First-principles data

Formula	Symmetry	Case	Method	Remark	Result
interstitial O at the asymmetric 35.4° grain boundary (1 -4 1)/(-11 -4 5) (Σ27) in fcc Ir	-	site ranked 112 of 123 from the most stable by a learned potential, 1.06 solute atoms per nm²	RPBE	not checked against measurements	segregation energy, E_seg = E(segregated) − E(most stable site in bulk Ir) 0.38 eV
alpha-cristobalite SiO2 (101) surface carrying 4.9 × 10¹⁴ single silanols/cm²	-	band of the O-H stretch of hydrogen-bonded OH bonded to Si (one mode per cell) at the reacting site after the step O-HfCl3* + tBuOH → O-HfCl2(OtBu)* + HCl (earlier: HfCl4 binds at O-H and loses Cl as HCl), simulation cell of 1.6 nm²	PBEsol	the product may have lower forms	average interatomic distance in the bonds that stretch 1.006 Å
Si40C44H60 model of a-SiC:H at 42 at% H	-	reaction Si-CH3 + CH3OH → Si-OCH3 + CH4 of one molecule with one Si-CH3 bond, on average for 3 bonds taken as representative	PBE0-D3(BJ) on r²SCAN+rVV10 geometries	barely checked against measurements; the glass is a bond-switching model; probably about 0.2 eV too low, to judge by coupled cluster on molecules	energy of the activated complex relative to the free gas and the bare glass 2.64 eV; activation barrier ΔE‡ referenced to the molecule's most stable precursor state at the bond 2.32 eV
ZnTe (space group F-43m) doped with 2.8×10²⁰ cm⁻³ Ga occupying 1.56% of the Zn sublattice	-	without spin-orbit coupling, r2SCAN+rVV10 cell size and shape kept as before doping, periodically spaced neutral dopants	LAK on r²SCAN geometries	not checked against measurements	computed average majority-spin Ga s-level energy in the gap above the valence-band edge 1.60 eV; computed E_min − E_VBM of the majority-spin Ga s in-gap band 1.37 eV; computed maximum energy of the majority-spin Ga s-derived gap states above the VBM 1.66 eV; occupancy of the majority-spin in-gap Ga s level 100 %; on-site Ga contribution to the majority-channel Ga s state in the forbidden gap 30 %
SiH2I2 adsorbed on Si-terminated TaSi2(10-12) precovered with 6.5 I per nm²	-	A = 1.53 nm²	optB88-vdW//rev-vdW-DF2	the same calculation in rev-vdW-DF2 missed its lab check on clean surfaces; the surface itself rearranges; an adsorbed state may be short-lived; it may split as it lands; the search may have missed a lower arrangement of the layer; it binds differently on the clean surface	shift in adsorption energy vs. the clean surface (positive if weaker) 0.56 eV
gaseous La(NMe2)2(OH)	-	name: bis(dimethylamido)(hydroxo)lanthanum	binary-encounter-Bethe (BEB) theory on G0W0 levels//ωB97X-D3(BJ)	not checked against measurements	total electron-impact ionization cross section at 8 eV 0.168 Å²; total electron-impact ionization cross section at 10 eV 1.14 Å²; total electron-impact ionization cross section at 12 eV 2.65 Å²; total electron-impact ionization cross section at 15 eV 5.45 Å²; total electron-impact ionization cross section at 20 eV 11.1 Å²; total electron-impact ionization cross section at 30 eV 18.9 Å²
4H-carborundum	-	nearest-neighbor Ge_Si–O_C pair, most favourable atomic arrangement for each defect charge	r²SCAN	not checked against measurements	relaxation volume ΔV_rel of the +1 charge state, Fermi energy at the valence band edge 3.8 Å3; relaxation volume (charge state +1, electron reservoir at the CBM) 4.2 Å3; strain derivative of the defect formation energy, dE_f/dε, for biaxial tension in the (001) plane, q = +1, E_F at the VBM -168 meV/%; lowest slope of formation energy vs. tensile strain among defect orientations, uniaxial stress along [100], charge +1, Fermi level at the valence band maximum -98 meV/%; max. dE_f/dε over orientations (uniaxial stress ∥ [100], tensile ε > 0, q = +1, E_F = E_VBM) -5 meV/%
β-Si3N4(0001) substrate with reactive-site densities of 6.0 NH2/nm² and 6.0 NH/nm²	-	reaction N-Zr(NMe2)3* + NH3 → N-Zr(NH2)(NMe2)2* + HNMe2 (co-reactant's ligand exchange; following N-H* + Zr(NMe2)4 → N-Zr(NMe2)3* + HNMe2; the grafted Zr is bonded to one NH and one NH2 of the surface), surface supercell of 1.50 nm²	transition-state theory on rev-vdW-DF2//r²SCAN+rVV10	r2SCAN+rVV10 missed its lab check on barriers	base-10 logarithm of the per-site rate (s⁻¹, per free site) of barrier crossing from the gas at 1 Torr and 100 °C -2.2; base-10 logarithm of the per-site rate (s⁻¹, per free site) of barrier crossing from the gas at 1 Torr and 200 °C -1.5; base-10 logarithm of the per-site rate (s⁻¹, per free site) of barrier crossing from the gas at 1 Torr and 300 °C -1.0; base-10 logarithm of the per-site rate (s⁻¹, per free site) of barrier crossing from the gas at 1 Torr and 400 °C -0.6; log10 k (s⁻¹) for barrier crossing from the adsorbed state, 100 °C 1.0; log10 k (s⁻¹) for barrier crossing from the adsorbed state, 200 °C 3.3
reaction Ru(PhEt)(chd)* + O* → Ru(cyclo[C(CHCH3)CHCHCHCHCH])(chd)* + OH* on Ru(10-11)	-	PhEt: ethylbenzene, chd: 1,3-cyclohexadiene	harmonic transition-state theory on RPBE//rev-vdW-DF2	an adsorbate's ring lies on the surface, and has nearly left its metal	log10(k_rev/s⁻¹) at 300 °C, per site at unit coverages -13.6
amorphous gallium-zinc oxide (1:2 Ga:Zn)	-	O atom (bonded to 1 Ga and 3 Zn; 2.65 Å from the defect) at an O vacancy holding one H (charge -1; as H on metal; the missing O was bonded to 1 Ga and 2 Zn; nearest metals Zn at 1.3 Å, Zn at 2.0 Å, Ga at 2.7 Å, Ga at 3.2 Å and Ga at 3.4 Å)	r²SCAN	such values missed their lab check; a learned potential made the glass; metals trap two of the electrons, and in HSE06 such forms are almost never as stable as charge +1	¹⁷O C_Q -3.31 MHz; EFG asymmetry parameter η 0.64
unsupported monoclinic θ-Al2O3(010) film (C2/m, 10 cation layers)	-	3 adsorbed H2O per face per 64 Å² surface unit cell, indices based on a 11.8 × 2.9 × 5.6 Å unit cell	r²SCAN+rVV10	not checked against measurements	E − E(bulk R-3c corundum + free H2O) at 0 K 201.8 meV per cation; bulk polymorph energy of the parent structure relative to α (corundum, R-3c) 76.9 meV per cation
HfO2:(Al,H) in the polar Pca2₁ phase, 3.12% cation-site Al and 1.56% anion-site H	-	fully relaxed, one Hf31AlO63H special quasirandom structure (SQS), single-domain, x_1 along the long axis and x_3 along P, with P referenced to fluorite	r²SCAN+rVV10	not checked against measurements	piezoelectric charge coefficient (d33) -2.4 pm/V; piezoelectric charge coefficient (d31) -2.9 pm/V; piezoelectric charge coefficient (d32) -1.8 pm/V; piezoelectric charge coefficient (d15) -2.9 pm/V; piezoelectric charge coefficient (d24) 6.4 pm/V; thin-film piezoelectric coefficient d33,f along c, substrate-clamped -3.87 pm/V
otherwise H-covered Si(110)	-	band of the symmetric Sn-H stretch of SnH3 bonded to Si (one mode per cell) at the reacting site after the step SnH4(g) → SnH3* + H* (at two bonded surface atoms (bare Si and bare Si)), 1.3 nm² cell	rev-vdW-DF2	not checked against measurements; the product may have lower forms	infrared intensity I_⊥ (per cell, field perpendicular to the surface plane) 60 km/mol
clean Cu(110)	-	ordered monolayer of the phosphonic acid C18H39O3P (R-PO(OH)2 → RPO3H* + ½ H2, R = octadecyl), 4.46 molecules/nm², 2 per cell	optB88-vdW on rev-vdW-DF2 geometries	not checked against measurements; noisy by about 0.05 eV	WF of the uncoated surface 4.75 eV
h-boron nitride	No. 194	nearest-neighbor C_B–H_i pair, at the measured lattice, charge 0, atom: C with 1 H at 1.09 Å and 3 N at 1.48 Å, part of the defect	PBEsol ΔSCF on r²SCAN geometries	such values missed their lab check	C 1s core-level binding energy shift relative to substitutional C on the N site in charge state -1 7.63 eV
amorphous indium-zinc oxide (1:2 In:Zn)	-	O atom (bonded to 1 In and 4 Zn; 3.00 Å from the defect) at interstitial H (charge -1; as H on metal; nearest metals Zn at 1.9 Å, In at 1.9 Å, Zn at 1.9 Å, Zn at 3.2 Å and Zn at 3.2 Å)	LAK on r²SCAN geometries	such values missed their lab check; a learned potential made the glass; usually not the lowest form at this charge; includes a lasting rearrangement of the glass	¹⁷O C_Q -1.43 MHz
CH3CH(CH3)OH(ads) → CH3CH(CH3)O(ads) + H(ads) on Mo(110) at a CO precoverage of 10.7 nm⁻²	-	A = 1.12 nm²	rev-vdW-DF2	this method missed its lab check on clean surfaces' barriers	activation barrier relative to the adsorbed reactant 0.86 eV; transition-state level on the energy profile, with the gas-phase reactant as zero 0.62 eV
monoclinic zirconium(IV) oxide	-	nearest-neighbor La_Zr–V_O pair, most favourable atomic arrangement for each defect charge	HSE06	the supercell may bias an open shell's anisotropy; not checked against measurements	dE_f/dε for biaxial strain in the (001) plane, tension positive, q = 0 -135 meV/%; strain derivative of the defect formation energy under uniaxial tension along [100], charge state 0 -39 meV/%
interstitial Ta in amorphous Ti35Al15N50	-	initially placed in the largest voids and relaxed, averaged over sites	PBEsol on r²SCAN geometries	the same calculation in r2SCAN missed its lab check; a learned potential made the glass; single hops understate the barrier to diffusion	lowest barrier for a single hop 2.04 eV; E_sol at the TS of the minimum-barrier hop (vs. bulk Ta) 1.88 eV
fluorinated m-HfO2(-111) slab with 18.3 F atoms per nm² of surface	-	surface O atom (bonded to 3 Hf; 4.7 Å below the adsorbate-free surface's top heavy atom; one of 2 alike) beside intact adsorbed MgCp2, adsorbate coverage of 0.76 per nm²	PBEsol ΔSCF on r²SCAN+rVV10 geometries	its lab check passed, but had no case like this; the surface is metastable, as it has a lower form; partly dissociated, with a bond stretched by over 18%; a bond of the surface opens	O 1s binding energy (referenced to the vacuum level of the adsorbate-free surface, calibrated to one measured line) 537.37 eV; oxygen 1s core-electron binding energy shift (ΔCEBE) from the same level in the substrate -0.46 eV
moly disilicide (MoSi2)	No. 139	dissolved Nb, chemical potentials bounded by the elemental phases or spontaneous vacancy formation, competing compounds not considered	PBEsol on r²SCAN geometries	the same calculation in r2SCAN missed its lab check; may not be converged with the cell's size; this route is in doubt	equilibrium activation energy Q for diffusion via Mo vacancies in the Mo-rich limit, measured from its lowest-energy site 10.05 eV; Q (V_Mo mechanism, equilibrium, Si-rich, from the most stable site) 8.24 eV
vapor-phase ligand metathesis of TaF5 with BBr3 giving TaBrF4 and BBr2F	-	-	transition-state theory with Eckart tunneling on PW6B95-D3(BJ)//ωB97X-D3(BJ)	not checked against measurements; part of the path wasn't followed, so the barrier may be higher; overstated, as the saddle lies below the reactants	log10 of the high-pressure-limit rate constant (cm³ molecule⁻¹ s⁻¹) at 100 °C -14.2; log10 of the high-pressure-limit rate constant (cm³ molecule⁻¹ s⁻¹) at 200 °C -14.3; log10 of the high-pressure-limit rate constant (cm³ molecule⁻¹ s⁻¹) at 300 °C -14.4; log10 of the high-pressure-limit rate constant (cm³ molecule⁻¹ s⁻¹) at 400 °C -14.4
near-interfacial O vacancy in the am-Al2O3/ZnO(11-20) heterostructure	-	3-coordinated site (all Al) in amorphous Al2O3, 4.2 Å away from interface 1	HSE06	one site in one model; one charge is only metastable; a lower structure may be missing; this method missed its lab check	(+2/0) charge transition level above the a-Al2O3 VBM 4.35 eV; energy from the +2/0 transition level up to the amorphous Al2O3 CBM 1.09 eV
aqueous reaction H2O + [SiF3(OAl(OH)3)]⁻ → SiF3(OH) + [Al(OH)4]⁻	-	1 M in pure H2O, no dissociation, no explicit solvent waters	DLPNO-CCSD(T)/CBS//B3LYP-D4 plus ωB97M-V/SMD solvation	checked against only a few measurements	free-energy change ΔG from reactants to products at 25 °C 42.7 kJ mol⁻¹